Within rVV10, triclinic C48H20Cl4 (P-1) is found to have a lowest optical phonon at the zone centre (negative if imaginary) of 25.39 cm⁻¹.
Ag2Ge3 (P63/mmc) was studied in DFT (PBEsol), where its lowest optical phonon at the zone centre (negative if imaginary) equals 24.42 cm⁻¹.
monoclinic Ge1 O3 Si1 (P2/c) was studied in SevenNet-0 (machine-learned potential), where its lowest optical phonon at the zone centre (negative if imaginary) equals 35.33 cm⁻¹.
Within PET-OMat-S (machine-learned potential), rhombohedral Hg5 Mg2 Se2 Te5 (R3m) is found to have a lowest optical phonon at the zone centre (negative if imaginary) of 15.39 cm⁻¹.
Within DFT (r2SCAN), orthorhombic O4 Ti1 V1 (Pmc21) is found to have a lowest optical phonon at the zone centre (negative if imaginary) of 68.85 cm⁻¹.
tetragonal Cu2 W1 Zn1 (P4/mmm) was studied in PET-OMat-S (machine-learned potential), where its lowest optical phonon at the zone centre (negative if imaginary) equals 109.7 cm⁻¹.
Within DFT (PBEsol), Bi3O4I (P4/mmm) is found to have a lowest optical phonon at the zone centre (negative if imaginary) of 56.18 cm⁻¹, a mean electronic relative permittivity of 7.652 and a long-wavelength refractive index (mean over directions) of 2.766.
Within DFT (PBEsol), rhombohedral Hg1 In1 P1 S1 (R3m) is found to have a lowest optical phonon at the zone centre (negative if imaginary) of 32.20 cm⁻¹.
orthorhombic Ge1 Ta1 W2 (Ama2) was studied in SevenNet-0 (machine-learned potential), where its lowest optical phonon at the zone centre (negative if imaginary) equals 52.70 cm⁻¹.
hexagonal Au3 B2 Yb1 (P6/mmm) was studied in MACE-MPA-0 (machine-learned potential) (remark: doubtful: it relaxed to a cell whose proportions differ from the given one's by over 8%), where its lowest optical phonon at the zone centre (negative if imaginary) equals -60.56 cm⁻¹.
Within DFT (PBEsol), Cu5Zn4Tl (P4/mmm) is found to have a lowest optical phonon at the zone centre (negative if imaginary) of 45.46 cm⁻¹.
Within CHGNet 0.3.0+D3(BJ) (machine-learned potential), triclinic C14H4S12 (P-1) (under 4 GPa pressure) is found to have a lowest optical phonon at the zone centre (negative if imaginary) of 41.48 cm⁻¹.
Within EAM (force field), monoclinic Co2 Fe1 Ni6 (C2/m) is found to have a lowest optical phonon at the zone centre (negative if imaginary) of 115.3 cm⁻¹.
Within SevenNet-0 (machine-learned potential), B3AlNP3 (Amm2) is found to have a lowest optical phonon at the zone centre (negative if imaginary) of 130.2 cm⁻¹.
rhombohedral I6 In1 K2 Y1 (R3) was studied in PET-OMAD-S (machine-learned potential), where its lowest optical phonon at the zone centre (negative if imaginary) equals 29.35 cm⁻¹.
Within PET-OMat-S (machine-learned potential), orthorhombic Al6 Cu1 Ru5 (Cmmm) is found to have a lowest optical phonon at the zone centre (negative if imaginary) of 106.2 cm⁻¹.
Within HISS, tetragonal Br4 Cs2 Mn1 (I4/mmm) (remark: not the ground state) is found to have a lowest optical phonon at the zone centre (negative if imaginary) of 39.80 cm⁻¹.
cubic Fe1 In1 La3 (Pm-3m) was studied in DFT (r2SCAN), where its lowest optical phonon at the zone centre (negative if imaginary) equals -86.43 cm⁻¹.
orthorhombic Ge1 Mo1 W2 (Ama2) was studied in PET-OMat-S (machine-learned potential), where its lowest optical phonon at the zone centre (negative if imaginary) equals 99.16 cm⁻¹.
LaCoIr (Imma) (at 5 GPa) was studied in DFT (r2SCAN), where its lowest optical phonon at the zone centre (negative if imaginary) equals 71.81 cm⁻¹.
tetragonal O2 Sb1 Sc2 (I4/mmm) was studied in SevenNet-l3i5 (machine-learned potential), where its lowest optical phonon at the zone centre (negative if imaginary) equals -52.89 cm⁻¹.
Within DFT (PBEsol), hexagonal Ag1 Zn5 (P-62m) is found to have a lowest optical phonon at the zone centre (negative if imaginary) of 101.2 cm⁻¹.
hexagonal B3 Rh2 (P63/mmc) was studied in hybrid DFT (HSE06), where its lowest optical phonon at the zone centre (negative if imaginary) equals 107.1 cm⁻¹.
Within DFT (r2SCAN), cubic Mg2 Si1 (Fm-3m) is found to have a lowest optical phonon at the zone centre (negative if imaginary) of 266.5 cm⁻¹.